DFT results

CsIrS2 (space group R3m) / LDA / volume: 21.1 Å³ per atom
Hf6TeSe3 (space group Amm2) / r2SCAN+D3(BJ) / lowest zone-center optical phonon frequency (negative if imaginary): 68.63 cm⁻¹
Hg4Se3Te (space group Pmm2) / PET-OMat-S (machine-learned potential) / bulk elastic modulus: 40 GPa
hexagonal ZrO (space group P-62m), +1.8% shear strain between [0001] and [1-100] / PET-OMat-S (machine-learned potential) / E_strain: 2.049 meV/atom / shear component of the stress tensor: 2.689 GPa